{"formula": "hexagonal NbSe2 (0001) on InSe (0001) [P63/mmc]", "xc": "r²SCAN+rVV10", "closest atomic contact across the interface [Å]": 3.52, "interfacial dipole [eV]": 0.231}